DFT results

adsorbed Rh monomer at a type-B step (triangular microfacet) on Al(111) | transition-state theory on RPBE with r2SCAN+rVV10's prefactor (remark: the same calculation in r2SCAN+rVV10 missed its lab check on barriers; the adatom is metastable, as it's lower once it enters or rearranges the surface; the prefactor is assumed, and may be tenfold off) | hop frequency per pathway on the terrace at 25 °C: 5.2e+09 s⁻¹ | hop frequency per pathway on the terrace at 100 °C: 1.8e+10 s⁻¹ | hop frequency per pathway on the terrace at 250 °C: 7.9e+10 s⁻¹
clean Pd(111) surface, Mo atom (bonded to 6 C, and to Pd of the surface) of intact adsorbed Mo(CO)6, coverage 0.95 per nm² | r2SCAN ΔSCF on r2SCAN+rVV10 geometries (remark: its lab check passed, but had no case like this; its calibration, in a metal, may not carry over; at best metastable, as a reacted form is lower; less sure for a transition metal in a compound) | EB(Mo 3d5/2) (EF = 0, calibrated to one experimental line): 227.81 eV
sphalerite zinc monoselenide, point defect Ir_{Zn} | r²SCAN | r_min(Ir–Se), charge state q = +2: 2.41 angstrom | off-center displacement of Ir (charge state +2): 0.04 angstrom | r_min(Ir–Se), charge state q = 0: 2.50 angstrom | off-center displacement of Ir (charge state 0): 0.03 angstrom | r_min(Ir–Se), charge state q = -1: 2.44 angstrom | off-center displacement of Ir (charge state -1): 0.35 angstrom
amorphous ternary oxide containing indium and gallium in a mole ratio of 1 to 2, O atom (of a hydroxyl; neighbours Ga at 2.08 Å (which has 5 O), Ga at 2.13 Å (5 O), In at 2.20 Å (6 O); H at 1.000 Å; 1.0 Å from the defect) at interstitial H (charge +1; as a hydroxyl; nearest metals In at 2.5 Å, In at 2.5 Å, In at 2.7 Å, Ga at 2.7 Å and Ga at 2.7 Å), 1 eV broadening, energy scale calibrated to ZnO's measured peak | LAK with a full core hole on r2SCAN geometries (remark: not checked against measurements; a learned potential made the glass) | O K-edge XAS peak cross-section (1st of 2 peaks): 0.97 Mb | O K-edge absorption cross section at the 2nd of 2 peaks: 1.42 Mb
initially bare W(110), after adsorbing 7.1 N per nm², 0.85 nm² cell | rev-vdW-DF2//r2SCAN+rVV10 (remark: r2SCAN+rVV10 missed its lab check on level shifts) | electron work function: 5.48 eV | work function change relative to the unmodified surface: 0.48 eV
hexagonal lanthanum sesquioxide (space group P-3m1), N_{O}-V_{La} complex, charge -3, spin 1/2, on the O site with 6 La at a mean 2.73 Å, about C1 symmetry, nucleus: O with 3 La at 2.28 to 2.31 Å, 3.44 Å from the atom with the most spin, mean of 2 alike | HSE06 | ¹⁷O principal hyperfine coupling constant (smallest in magnitude): -0.43 MHz | intermediate-magnitude principal value of the ¹⁷O hyperfine tensor: -0.59 MHz | largest-magnitude principal value of the ¹⁷O hyperfine tensor: -4.96 MHz | A_iso^core(¹⁷O): 1.19 MHz
yttrium-doped ZrO2 in the polar Pca2_1 phase, Y on 12.5% of cation sites with compensating V_O on 3.12% of O sites, (001) film at +2% biaxial strain, one quasi-random Zr28Y4O62 cell, uniform polarization reversal with the polar and spacer layers swapping roles | r²SCAN (remark: not checked against measurements; a more distorted form of the stress-free polar phase is lower) | energy offset of the reversed-polarization state from the starting state, without dopant migration: 14.3 meV per formula unit | Ps along c (ΔP/2): 35.6 μC cm⁻²
N diffusion along the Rh(111)/Al-terminated α-Al2O3(0001) coincidence interface, matched at 3:1 surface cells, rotated by 30°, Al2O3 strained by -2.2% and -2.2% | RPBE (remark: the same calculation in r2SCAN missed its lab check; an idealized interface; some host atoms leave their sites in the lowest form; the cell's two interfaces act on each other across the thin layer) | energy of N in the interstitial position above its ground-state configuration there: 0.00 eV
amorphous ternary oxide containing gallium and zinc in a mole ratio of 1 to 2, O atom (bonded to 2 Ga and 1 Zn; 3.94 Å from the defect) at an O vacancy (charge +2; the missing O was bonded to 1 Ga and 3 Zn; nearest metals Zn at 2.3 Å, Zn at 2.8 Å, Zn at 3.3 Å, Zn at 3.3 Å and Zn at 3.6 Å) | r²SCAN (remark: not checked against measurements; a learned potential made the glass; includes a lasting rearrangement of the glass; without the cell's charged background, about 0.2 eV higher per unit of positive charge; with the core hole its sign may differ) | initial-state contribution to the O 1s binding energy shift from the average over O atoms in the defect-free film: 0.13 eV | O 1s binding energy shift without final-state effects, relative to the same atom in the absence of the defect: -0.12 eV
InGaZnO4, recoiling O atom, layered, Ga/Zn-ordered structure, axes b < a < c, bonded to 2 Ga and 2 Zn, 182-atom cell at 0 K, kicked about 3° off the line of one of its bonds, away from that neighbour, 62° from pointing at a bonded neighbour, 102° from the c axis, on a line that passes 1.0 Å from the O atom 4.2 Å ahead, one trajectory after a recoil of 15.7 eV | r2SCAN molecular dynamics (remark: may be off, as a trajectory didn't conserve energy well) | time of maximum potential energy: 97.5 fs | PKA displacement at the potential energy maximum: 4.10 angstrom | minimum Ga–Ga distance reached in the cell: 2.92 angstrom | closest approach between any gallium atom and any indium atom in the cell: 3.31 angstrom | closest approach between any gallium atom and any oxygen atom in the cell: 1.62 angstrom | closest approach between any gallium atom and any zinc atom in the cell: 2.77 angstrom
monoclinic HfO2 (space group P21/c), In on Hf's site next to interstitial H, net spin 0 μB at charge 0 and 1 μB at charge -1 | HSE06 (remark: one charge is never the lowest (negative U); the host also self-traps holes; such energies were too low in their lab check) | Eem^vert (h⁺ capture, initial q = -1): 4.60 eV
hydroxyl-covered anatase TiO2(001) with a terminal OH density of 4.7 × 10¹⁴ cm⁻², F atom (bonded to Xe, and to Ti of the surface) of intact adsorbed XeF2, coverage 0.78 per nm² | r2SCAN ΔSCF on r2SCAN+rVV10 geometries (remark: not checked against measurements; the real surface's full reconstruction is left out; at best metastable, as a reacted form is lower) | initial-state component of the F 1s binding energy shift with respect to F bound to Xe in gaseous XeF2: 1.05 eV
elementary step Al(CH3)3I* → Al(CH3)2I* + CH3* over Al/Cu-terminated η2-CuAl(001) with lattice axes ordered b < c < a | harmonic transition-state theory on rev-vdW-DF2 (remark: this method missed its lab check on barriers) | log₁₀ of the forward rate constant kf (s⁻¹) at 200 °C: 9.6 | log₁₀ of the forward rate constant kf (s⁻¹) at 300 °C: 10.2 | log₁₀ of the forward rate constant kf (s⁻¹) at 400 °C: 10.7 | base-10 logarithm of the per-site reverse rate constant in s⁻¹ at 300 °C and unit coverages: 3.5
Ni(111) clean surface, reaction N2H4 → NHNH2* + H* (dissociative adsorption), 0.83 nm² cell | r2SCAN+rVV10 (remark: this method missed its lab check on barriers) | Ea from the adsorbed state: 0.94 eV | transition-state energy relative to the separated reactants: -0.51 eV | reverse activation energy: 1.49 eV
zinc-blende CdTe (space group F-43m), Gd on Cd's site | r2SCAN+rVV10 | QTAIM charge of the Gd atom with the defect in the +1 charge state: 1.74 e
(10-10)-oriented wurtzite ZnO with 3.0 HCl/nm² adsorbed on a previously adsorbate-free surface, removal of one surface atom as ZnCl2(g), 1.34 nm² cell | RPBE//r2SCAN+rVV10 (remark: not checked against measurements; an upper bound) | energy of removal at the most favourable site found, using surface ligands where any are needed: 2.27 eV
hydroxyl-covered monoclinic ZrO2(-111) with a bridging OH density of 4.5 × 10¹⁴ cm⁻², C atom (bonded to 3 H and Si; one of 3 alike) of intact adsorbed SiMe3(OEt), coverage 0.75 per nm² | PBEsol ΔSCF on r2SCAN+rVV10 geometries (remark: not checked against measurements; a bond of the surface opens) | core-level C 1s binding-energy shift (relative to C bonded to 3 H and Si in gaseous SiMe3(OEt)): -0.30 eV
amorphous ternary oxide containing gallium and zinc in a mole ratio of 1 to 1, Zn atom (neighbours O at 1.91, 2.07, 2.21 and 2.24 Å; H at 1.68 Å; nearest metal Zn at 2.64 Å; 1.68 Å from the defect) at interstitial H (charge -1; as H on metal; nearest metals Zn at 1.7 Å, Zn at 1.7 Å, Ga at 2.6 Å, Ga at 3.0 Å and Zn at 3.4 Å) | LAK on r2SCAN geometries (remark: such values missed their lab check; a learned potential made the glass; the structure isn't a minimum in HSE06; usually not the lowest form at this charge; the sign means little, as η is near 1) | ⁶⁷Zn NMR quadrupolar coupling parameter C_Q: -18.0 MHz | asymmetry parameter of the nuclear quadrupole interaction: 0.96
GaAlAs2 (P-4m2) doped with sulfur to 6.8×10²⁰ cm⁻³ (3.12% of the arsenic sites), ordered alloy, periodic array of neutral dopants, at the undoped r2SCAN lattice, no spin-orbit coupling | r²SCAN (remark: not checked against measurements; the sampled k-points may miss some valleys) | Fermi level relative to the conduction band minimum: 0.450 eV
4H-SiC(000-1) with one H on each top C atom, after adsorbing 8.1 H per nm², removal of one surface atom as SiH4(g), 0.98 nm² cell | RPBE//r2SCAN+rVV10 (remark: not checked against measurements; a rebuilt layer, which a real surface needn't reach; an upper bound; not fully relaxed; on the hexagonally stacked one of this polytype's two terraces) | energy of removal at the most favourable site found, using surface ligands where any are needed: 3.32 eV
(100) crystal plane of beta-phase ZrF4, as a surface, ligand transfer F* + SiBr4 → Br* + SiFBr3, which hands Br to a top Zr atom (originally bonded to 6 F), 1.54 nm² cell | r2SCAN+rVV10 | change in zero-point energy from the adsorbed state to the transition state: 0.00 eV | zero-point vibrational energy correction to the TS energy, with separated reactants as the zero of energy: 0.02 eV | change in zero-point energy on adsorption, before reaction: 0.02 eV
ZrO2:Al,Cl (P21/c monoclinic) with 6.25% cation-site Al and 3.12% anion-site Cl, stress-free, one quasi-random Zr30Al2O62Cl2 cell | r2SCAN+rVV10 | lattice angle β: 98.8 ° | volume per cation: 35.45 Å³
In-Ga-Zn oxide (amorphous, 1:3:6 metal atomic ratio), Zn atom (bonded to 4 O; 2.21 Å from the defect) at an O vacancy (charge +2; the missing O was bonded to 1 In, 1 Ga and 2 Zn; nearest metals Ga at 2.2 Å, Zn at 2.2 Å, Zn at 2.3 Å, In at 2.5 Å and Zn at 2.9 Å) | r²SCAN (remark: not checked against measurements; a learned potential made the glass; without the cell's charged background, about 0.2 eV higher per unit of positive charge; with the core hole its sign may differ) | initial-state contribution to the Zn 1s binding energy shift from the average over Zn atoms in the defect-free film: -0.10 eV | Zn 1s binding energy shift without final-state effects, relative to the same atom in the absence of the defect: -0.07 eV
amorphous ternary oxide containing indium and gallium in a mole ratio of 2 to 1, O atom (bonded to 2 In and 1 Ga; 3.68 Å from the defect) at interstitial H (charge +1; as a hydroxyl; nearest metals In at 2.4 Å, In at 2.4 Å, In at 3.0 Å, Ga at 3.1 Å and Ga at 3.1 Å) | HSE06 on r2SCAN geometries (remark: such values missed their lab check; a learned potential made the glass) | ¹⁷O quadrupole coupling C_Q (eQV_zz/h): 3.46 MHz
reactant complex of the gas-phase ligand exchange Rh(EtCp)(cod) + AlCl3 → Rh(cod)Cl + Al(EtCp)Cl2, singlet; cod: 1,5-cyclooctadiene | ωB97X-D3(BJ) | Rh–C distance (bond broken in the reaction): 2.20 angstrom | Mayer bond order of the Rh–C bond broken in the reaction: 1.63 | Al–Cl distance (bond broken in the reaction): 2.11 angstrom | Mayer bond order of the Al–Cl bond broken in the reaction: 1.12 | Rh-Cl internuclear distance for the bond formed in going from reactants to products: 5.13 angstrom | Mayer bond order of the Rh–Cl bond formed in the reaction: 0.00
In-Ga-Zn oxide (amorphous, 2:3:1 metal atomic ratio), Ga atom (bonded to 5 O; 3.81 Å from the defect) at an O vacancy holding one H (charge +1; as H on metal; the missing O was bonded to 1 In and 2 Ga; nearest metals Ga at 1.8 Å, In at 2.2 Å, Ga at 2.5 Å, Ga at 3.4 Å and Ga at 3.8 Å) | HSE06 on r2SCAN geometries (remark: such values missed their lab check; a learned potential made the glass) | ⁷¹Ga C_Q: 23.4 MHz
Al8SbAs7 (space group F-43m), point defect Ag_{i}, an ordered alloy | HSE06 | r_min(Ag–Al), charge state q = +1: 2.64 angstrom
*NHN → *NH + *N over Ir(100) | harmonic transition-state theory on r2SCAN+rVV10//rev-vdW-DF2 (remark: the same calculation in rev-vdW-DF2 missed its lab check on barriers) | log₁₀ of the forward rate constant kf (s⁻¹) at 200 °C: 7.7 | log₁₀ of the forward rate constant kf (s⁻¹) at 300 °C: 8.7 | log₁₀ of the forward rate constant kf (s⁻¹) at 400 °C: 9.4 | base-10 logarithm of the per-site reverse rate constant in s⁻¹ at 300 °C and unit coverages: 3.3
Si dangling bond back-bonded to three N atoms near the interface of Si3N4 on the polar faces of Al0.25Ga0.75N, 1.0 Å into the amorphous Si3N4 from interface 2, the N face, (000-1), of Al0.25Ga0.75N against Si3N4, total charge 0, reaction: Si-H + H2O → Si-OH + H2 | HSE06 + transition-state theory with a kT/h prefactor (remark: one path at one site in one model; not checked against measurements) | log10 of the ZPE-corrected forward rate constant in s⁻¹ at 125 °C: -7.4 | log10 of the ZPE-corrected forward rate constant in s⁻¹ at 400 °C: 1.2 | log10 of the reverse-reaction rate per second with zero-point vibrational energy correction, 125 °C: -4.9 | log10 of the reverse-reaction rate per second with zero-point vibrational energy correction, 400 °C: 2.6
bare GeO2(110) in the rutile structure, ordered monolayer of the phosphonic acid C12H27O3P (R-PO(OH)2 → RPO3H* + H*, R = dodecyl, H* on a surface anion), 4.2 molecules per nm², 3 per cell | optB88-vdW on rev-vdW-DF2 geometries (remark: not checked against measurements; sensitive to the slab's thickness; not every molecule is bonded to the surface; a proton has passed between the heads, so the equation gives their average form) | energy change per molecule on reaction of the gas with the uncoated surface (negative if energy is released): -3.79 eV
hydroxylated MgO(111), with 13.1 bridging OH per nm², reaction O-H* + SiH3(NiPr2) → O-SiH3* + HNiPr2 (first ligand exchange), 0.91 nm² cell | transition-state theory on rev-vdW-DF2//r2SCAN+rVV10 (remark: r2SCAN+rVV10 missed its lab check on barriers; a higher saddle may lie on the way; a lower path may exist) | lg(k/s⁻¹) for passage over the barrier from the adsorbed state at 100 °C: 1.8 | lg(k/s⁻¹) for passage over the barrier from the adsorbed state at 200 °C: 3.8 | lg(k/s⁻¹) for passage over the barrier from the adsorbed state at 300 °C: 5.1 | lg(k/s⁻¹) for passage over the barrier from the adsorbed state at 400 °C: 6.0
amorphous In2O3 (a-In2O3), O atom (bonded to 3 In at 2.04 to 2.16 Å), defect-free, quenched sample 5 | HSE06 on r2SCAN geometries (remark: such values missed their lab check; a learned potential made the glass) | ¹⁷O quadrupole coupling C_Q (eQV_zz/h): 1.91 MHz